Simulation summary

PET-OMat-S (machine-learned potential) predicts that a sheet of Bi2Te2S (+2.4% uniaxial strain along a shortest lattice vector) has a total energy per atom referenced to zero strain of 3.097 meV per atom and a uniaxial stress (tension positive) of 1.252 N/m.
PBE predicts that a two-dimensional crystal of Ga3Te2Se (biaxial strain ε_∥ = +4.5%) has a total energy per atom referenced to zero strain of 24.49 meV per atom and a mean in-plane 2D stress (positive = tensile) of 2.108 N/m.
PBE predicts that rutile-type zirconium(IV) oxide (+1.2% biaxial strain parallel to (100)) has a total energy per atom referenced to zero strain of 3.130 meV per atom and a mean in-plane stress σ_∥ (positive = tensile) of 3.340 GPa.
MACE-MPA-0 (machine-learned potential) gives β-manganese(IV) oxide [P42/mnm, tetragonal] (+2.4% biaxial strain parallel to (001)) a total energy per atom referenced to zero strain of 8.345 meV per atom and a mean in-plane stress σ_∥ (positive = tensile) of 5.383 GPa.
SevenNet-l3i5 (machine-learned potential) predicts that ScZrVMn [Pmmm, orthorhombic] (+2.25% shear, axes [100] and [010]) (remark: not the ground state) has a total energy per atom referenced to zero strain of 0.576 meV per atom and a shear component of the stress tensor of 0.470 GPa.
PET-MAD-S 1.6 (machine-learned potential) gives Si4GeSn3 [P2, monoclinic] (ε_[010] = +1%, uniaxial) a total energy per atom referenced to zero strain of 0.553 meV per atom and a uniaxial stress (tension positive) of 0.689 GPa.
LDA predicts that molybdic anhydride (MoO3) [Pna21, orthorhombic] (+0.75% shear, axes [001] and [010]) has a total energy per atom referenced to zero strain of 0.189 meV per atom and a shear component of the stress tensor of 0.449 GPa.
MACE-MPA-0+D3(BJ) (machine-learned potential) predicts that InGa3Te4 [P3m1, trigonal] (ε_[1-100] = +1%, uniaxial) has a total energy per atom referenced to zero strain of 0.516 meV per atom and a uniaxial stress (tension positive) of 0.540 GPa.
PBE+D3(BJ) gives GaBNAs [P-6m2, hexagonal] (ε_[11-20] = +1%, uniaxial) a total energy per atom referenced to zero strain of 1.614 meV per atom and a uniaxial stress (tension positive) of 3.255 GPa.
PET-OMAD-S (machine-learned potential) predicts that Rb2ClBr [P4/mmm, tetragonal] (+1.5% biaxial strain parallel to (001)) has a total energy per atom referenced to zero strain of 1.898 meV per atom and a mean in-plane stress σ_∥ (positive = tensile) of 0.626 GPa.
PET-OMat-S (machine-learned potential) gives Si4C3Ge [Amm2, orthorhombic] (ε_[001] = +2%, uniaxial) a total energy per atom referenced to zero strain of 3.493 meV per atom and a uniaxial stress (tension positive) of 4.353 GPa.
HSE06 gives Al2AsP [P-4m2, tetragonal] (ε_[110] = -0.5%, uniaxial) (remark: doubtful: it includes the strain energy of another functional's geometry) a total energy per atom referenced to zero strain of 0.159 meV per atom.
GFN1-xTB (tight binding) predicts that Sn3SiGe4 [P3m1, trigonal] (ε_[0001] = +3%, uniaxial) has a total energy per atom referenced to zero strain of 6.344 meV per atom and a uniaxial stress (tension positive) of 2.194 GPa.
PET-OMAD-S (machine-learned potential) gives SnSi4C5 [R3m, rhombohedral] (under biaxial strain of +2.4% in the (10-10) plane, other dimensions fixed) a total energy per atom referenced to zero strain of 19.33 meV per atom and a mean in-plane stress σ_∥ (positive = tensile) of 10.78 GPa.
MACE-MPA-0 (machine-learned potential) gives lithium alanate (LiAlH4) [P-43m, cubic] (under biaxial strain of +1.5% in the (110) plane, other dimensions fixed) a total energy per atom referenced to zero strain of 0.561 meV per atom and a mean in-plane stress σ_∥ (positive = tensile) of 0.527 GPa.
PET-OMAD-S (machine-learned potential) gives Ti7NbN8 [C2/m, monoclinic] (ε_[100] = +2%, uniaxial) a total energy per atom referenced to zero strain of 3.512 meV per atom and a uniaxial stress (tension positive) of 5.852 GPa.